Simulation summary

Sc diffusion along the coincidence interface of Rh(111) with O-terminated α-quartz SiO2(0001), matched at 13:4 surface cells, rotated by 13.9°, SiO2 strained by -1.5% and -1.5%; RPBE (remark: the same calculation in r2SCAN missed its lab check; an idealized interface; metastable, as the host can rebuild around the defect); activation energy for migration of the Sc–vacancy pair on Rh sites along [-101]: 2.05 eV; activation energy for migration of the Sc–vacancy pair on Rh sites along [1-21]: 2.05 eV; activation energy for migration of the Sc interstitial or interstitialcy along [-101]: 1.49 eV; activation energy for migration of the Sc interstitial or interstitialcy along [1-21]: 1.49 eV